Simulation summary

[r2SCAN] Sr3AlSbO7 (space group No. 107) (remark: without LO-TO splitting): highest optical phonon frequency at Γ = 815 cm^-1
[r2SCAN+rVV10] CsErSiS4 (space group No. 19) (remark: without LO-TO splitting): highest optical phonon frequency at Γ = 573 cm^-1
[r2SCAN+U] coffinite (USiO4) (remark: without LO-TO splitting): highest optical phonon frequency at Γ = 911 cm^-1
[r2SCAN] ZnBeS2 (space group No. 26) (remark: without LO-TO splitting): highest optical phonon frequency at Γ = 575 cm^-1